| Formula | Space group | Case | Functional | Remark | Result |
|---|---|---|---|---|---|
| Pt4GeSi3 | P21 | - | PET-OMat-S (machine-learned potential) | without LO-TO splitting | maximum zone-center phonon frequency (no LO-TO splitting) 394 cm-1 |
| SrAuBi | P63/mmc | -1% biaxial strain in the (10-10) plane | SevenNet-l3i5 (machine-learned potential) | - | lowest Γ-point phonon frequency excluding acoustic modes (imaginary reported as negative) -26.35 cm-1 |